Simulation summary

When Pb2GeSi (R3m, no. 160) (same cell size and shape as Sn2GeSi) is calculated with PBE, the DOS near EF (about ±0.2 eV) is 0.645 states/eV per atom and the avg. Fermi velocity vF is 6.244 10⁵ m/s.
We ran revPBE on hcp Mg (P6_3/mmc, no. 194) (starting from hexagonal close packing) and found that its DOS near EF (about ±0.2 eV) is 0.425 states/eV per atom.